Calculated properties

Crystal	Space group	Case	Theory	Remark	Result
CdTe	F-43m	Na on Cd's site at the Cd core of the Frank partial of interstitial type, Burgers vector 1/3⟨111⟩, line along ⟨110⟩, fault plane (111), lowest core structure found, one defect per 18.5 Å of line	dielectric-dependent r²SCAN hybrid on r²SCAN geometries	the same calculation in r2SCAN missed its lab check in Si; the core shifts or is rebuilt, so it depends on the defects' spacing; includes the potential of a charged line, which depends on the cell	binding energy to the dislocation (positive if they attract, Fermi level 65% of the way up the gap, charge +1 at the core and -1 in the bulk) 1.04 eV
diffusion of the Si self-interstitial along the coincidence interface of Si-terminated CoSi2(111) with N-terminated wurtzite AlN(000-1)	-	coincidence-site match of 9:13 surface cells, θ = 13.9°, AlN strain 0.7%, 0.7%	r2SCAN	this method missed its lab check; an idealized interface; the defect's lowest form includes an antisite, and might come apart	segregation energy from the same defect in bulk CoSi2 (negative if bound) -1.60 eV
amorphous indium gallium zinc oxide with an atomic ratio of In:Ga:Zn = 2:1:3	-	O atom (bonded to 2 In and 2 Zn at 1.94 to 2.28 Å), melt-quench model no. 6, without defects	HSE06 on r²SCAN geometries	such values missed their lab check; a learned potential made the glass	quadrupole coupling C_Q of ¹⁷O 1.63 MHz
amorphous InGaZnO4	-	reaction In-O + H2 → In-H + H-O of one molecule with one In-O bond, at one 2.2 Å bond picked for a low transition state, with the attacked In bonded to 5 O, and the leaving O to 2 Zn and 2 In at angles of 103°, 104° and 105° to the bond	r²SCAN+rVV10	a learned potential made the glass; other bonds change too; reducing the cations instead may be far more favourable; rough, as the saddle's unstable mode wasn't resolved; includes a lasting rearrangement of the glass	zero-point correction to the transition-state energy (relative to the free gas and the empty glass) 0.15 eV
lone vanadium adatom on suspended monolayer 1H-MoSe₂ with a molybdenum monovacancy	-	-	rev-vdW-DF2 on r²SCAN+rVV10 geometries	the same calculation in r2SCAN+rVV10 missed its lab check	binding energy (at its deepest site, against the free atom, positive if bound) 11.22 eV; energy relative to the free atom (at the transition state for passing through) -5.16 eV; energy relative to an adatom on the pristine sheet (at its deepest site) -9.05 eV; energy relative to an adatom on the pristine sheet (at the transition state for passing through) -3.00 eV
regular As-As bond near the Al₂O₃/As-terminated GaAs(001) interface	-	1.0 Å into the GaAs from interface 1, the upper As-terminated (001) face of GaAs against Al2O3, total charge 0, reaction: As-As + NH3 → As-NH2 + H-As	RPBE	one path at one site in one model; the products have a lower arrangement; not checked against measurements	energy of the final state relative to the neutral site alone and NH3 in the gas 1.96 eV
transition state for the gas-phase ligand-exchange reaction SiH₂(CH₃)₂ + AlH₃ → SiH₃CH₃ + AlH₂(CH₃)	-	singlet pathway	ωB97X-D3(BJ)	-	magnitude of the imaginary frequency 298 cm-1; Si-Al distance (additional bond between the two reactants) 2.63 Å; Si-Al Mayer bond order (additional bond between the two reactants) 0.32; total Hirshfeld charge on the first reactant's atoms 0.07 e
Nb in place of one Ni atom in the top plane of the Ni-terminated δ-Ni2Si(100) surface	-	axes b < a < c	RPBE on rescaled rev-vdW-DF2 geometries	the same calculation in rev-vdW-DF2 missed its lab check on pure metals	segregation energy (from the like site 4.4 Å deep, negative if this site is favored) 0.32 eV